Simulation summary

Task: estimate the r2SCAN meta-GGA result for Ba3O12Re2SrTi2 [I-42d].
Answer: energy above the lowest-energy combination of other phases 9 meV/atom